Calculated properties

a free-standing (211) film of 5 cation layers cut from antipolar orthorhombic (Pbca) HfO2, indexed on a 10.0 × 5.2 × 5.0 Å cell, at +3% biaxial strain, bare; one-shot HSE06 on r2SCAN+rVV10 orbitals and geometries (remark: not checked against measurements; the k-mesh can miss a band edge); electron affinity χ referenced to the bulk CBM on the side with the higher vacuum level: 2.31 eV; bulk-referenced electron affinity (lower-vacuum-level side): 1.60 eV
free-standing Hf0.5Zr0.5O2 slab (parent phase: monoclinic P21/c, orientation: (001), cation layers: 2), 27 Å² in-plane cell with alternate Hf and Zr layers, 2 O replaced by 2 × 2 F at each of the two surfaces; HSE06 on r2SCAN+rVV10 geometries (remark: not checked against measurements; the k-mesh can miss a band edge); electron affinity χ referenced to the bulk CBM on the side with the higher vacuum level: 5.24 eV; bulk-referenced electron affinity (lower-vacuum-level side): 5.14 eV